At the G0W0 from r2SCAN (with r2SCAN's spin-orbit coupling added) level, InBiSe3 in Cmc21 shows a calculated E_g^dir (G0W0+SOC) of 1.56 eV and a calculated direct QP gap minus fundamental QP gap (G_0W_0, SOC included) of 0.13 eV.

According to DFT (r2SCAN), Pt2IrB2 in P63/mmc has a shear modulus μ of 24 GPa and an elastic modulus of 69 GPa.